{"formula": "amorphous InGaZnO4 (cooled at 270 K/ps)", "case": "Ga atom (bonded to 4 O; 2.63 Å from the defect) at an O vacancy (charge +2; the missing O was bonded to 1 In, 1 Ga and 2 Zn; nearest metals In at 2.4 Å, Zn at 2.4 Å, Ga at 2.6 Å, Zn at 3.0 Å and Zn at 3.2 Å)", "xc": "DFT (r2SCAN)", "remark": "not checked against measurements; a learned potential made the glass; without the cell's charged background, about 0.2 eV higher per unit of positive charge; with the core hole its sign may differ", "initial-state Ga 1s core-level shift (CLS) from the mean Ga binding energy in the defect-free film [eV]": 0.04, "Ga 1s BE shift (initial state only, same atom, defective minus pristine) [eV]": 0.18}